Simulation summary

| Compound | Method | Remark | Result |
|---|---|---|---|
| VN(100) contact to monolayer ZrS3 | r2SCAN+rVV10 | - | energy per unit area to separate the interface into unrelaxed slabs 0.724 J/m^2; interfacial spacing 2.83 angstrom; contact work function 3.80 eV; shift of the vacuum level caused by the 2D overlayer 0.881 eV |
| fcc Cu(100)/orthorhombic Ca2Sn(001) interface | r2SCAN+rVV10 | this method failed a lab check: work of separation | work of separation (WoS) 1.86 J/m^2 |